Q: What does GFN1-xTB (tight binding) give for Bi₃SbSe₆ (R-3m, No. 166)?
A: The single-crystal elastic constant C44 is 7.45 GPa.

Q: What does PET-OMat-S (machine-learned potential) give for In₃Sn (I4/mmm, No. 139)?
A: The single-crystal elastic constant C44 is 9.89 GPa and the Poisson's ratio (Voigt–Reuss–Hill average) is 0.438.